[rev-vdW-DF2] rock-salt TaC [Fm-3m], (001) surface, 4.4 Å film: density of states N(E) averaged over approximately E_F ± 0.2 eV = 0.389 states/eV per atom
[GAM] La3As2S [Immm], (100) surface, 8.5 Å film: calculated bandgap energy = 0.0 eV
[PBEsol+DMFT] cubic SrTiO3, tungsten substituting for titanium, site fraction 1/8: maximum long-time d-shell magnetic moment in the paramagnetic phase = 0.098 μB, max. d-shell μ_inst = 1.199 μB
[DFT (r2SCAN)] ordered K2.5Li0.5Sb (10-10) [R-3m], 8.6 Å thick layer: electron work function = 2.5 eV
[hybrid DFT (HSE06)] NbW6CN6 [P3m1], arsenic substituting for nitrogen (site 4 of 6), As doping level: 4.17% (remark: doubtful: the cells may differ in a second way, such as a distortion that only some of them made, so their differences needn't come from the stated change): density of states N(E) averaged over approximately E_F ± 0.4 eV = 0.296 states/eV per atom
[DFT (r2SCAN)] Ca2Ni4ZnP3 [P-4m2], neutral Ni vacancy (site 2 of 3), 30-atom cell, from the pure elements: formation energy E_f = 1.0 eV
[DFT (r2SCAN)] B8 AlP, germanium substituting for phosphorus, site fraction 1/24: density of states N(E) averaged over approximately E_F ± 0.4 eV = 0.176 states/eV per atom
[WC] AlGaSSe2 [Cc] (remark: doubtful: it includes the strain energy of another functional's geometry): E_form = -0.7 eV atom⁻¹
[rev-vdW-DF2] Au [R-3m]: density of states N(E) averaged over approximately E_F ± 0.2 eV = 0.299 states/eV per atom, mean carrier speed at the Fermi energy = 12.53 10⁵ m/s
[optB88-vdW] BaSeAsPO8 [Cm] (remark: doubtful): directionally averaged hole effective mass (harmonic mean) = 2.140 m₀
[r2SCAN+SOC] Ir7Zn [Fm-3m], neutral zinc on the iridium site (next to 12 Ir), 32-atom supercell, Ir-rich conditions (remark: doubtful): formation energy E_f = 0.8 eV
[v2-sregTM] CrB-type YSi [Cmcm]: density of states N(E) averaged over approximately E_F ± 0.4 eV = 0.529 states/eV per atom
[DFT-PBEsol] Ca3PBrCl2 [P4/mmm]: compression modulus = 42 GPa
[DFT-PBEsol] Pt3SSe3Te2 (010) [Cm], 3.9 Å thick layer: ionization energy = 4.8 eV
[DFT (LDA)] SrPdAgSi2 (100) [I-4m2], 8.7 Å thick layer: electron work function = 4.0 eV
[SCAN] ordered In0.5Ga0.25Al0.25N [Amm2], oxygen substituting for nitrogen (next to 2 Ga and 2 In), O doping level: 12.5%: calculated max. energy gap near E_F = 0.488 eV, calculated E_gap (HOMO-LUMO) = 0.000 eV
[DFT (r2SCAN)] D019 Mn3Ge, magnesium substituting for germanium, site fraction 1/6: density of states N(E) averaged over approximately E_F ± 0.4 eV = 0.700 states/eV per atom, degree of spin polarisation around E_F = -32.95 %, M_tot per cell = 60.46 μB, max. atomic spin moment m_s = 3.521 μB
[BLYP] La6IrRhO14 [C2/m]: density of states N(E) averaged over approximately E_F ± 0.4 eV = 0.438 states/eV per atom, degree of spin polarisation around E_F = -22.15 %, max. atomic spin moment m_s = 1.069 μB
[DFT-PBEsol] V2CoNi2Si4 [P3m1], neutral nickel vacancy (next to 7 Si and 1 V), 36-site supercell: mean outward relaxation of the nearest neighbours around the defect = -0.028 Å, maximum change in position of a host atom = 0.396 Å
[DFT (r2SCAN)] NiAu4Sn10 (0001) [R-3m], 19.9 Å thick layer: γ_surf = 0.3 J/m^2
[hybrid DFT (HSE06)] NbTi3Si3Ge [Pm], neutral niobium vacancy, 32-atom supercell, elemental reference states (remark: doubtful: it includes the strain energy of another functional's geometry): formation energy E_f = 1.6 eV
[DFT (r2SCAN)] Y2PdGa [P4/mmm]: E_form = -0.8 eV atom⁻¹
[HSEsol] Co4GaSe8 (001) [F-43m], 10.0 Å thick layer: density of states N(E) averaged over approximately E_F ± 0.2 eV = 0.252 states/eV per atom
[rev-vdW-DF2] LaZnSi (11-20) [P-6m2], 23.0 Å thick layer: electron work function = 3.6 eV